DFT results

When ScSnTe (P4/nmm) ((001) plane strained biaxially by +1%) is calculated with HSE06, the electronic density of states near the Fermi level (within about 0.2 eV) is 0.353 states/eV per atom, the strain energy Es is 2.505 meV/atom and the average of the two in-plane principal stresses (tension taken as positive) is 1.621 GPa.